Calculations on a surface Ir atom (bonded to 9 Ir, and to 2 C of the adsorbate; level with the adsorbate-free surface's top heavy atom; one of 3 alike) beside reacted Ru(EtCp)2 (split into C14H17Ru (on Ir) and H (on Ir)) on clean Ir(111) surface (θ = 0.98 nm⁻²) with r2SCAN on r2SCAN+rVV10 geometries (remark: other products may be lower) yield a ground-state q_Bader(Ir) of 0.11 e, an atoms-in-molecules (AIM) charge on Ir with the core vacancy present and its charge counted of -0.06 e and an initial-state Ir 4f7/2 CLS range over like atoms (max − min) of 0.24 eV.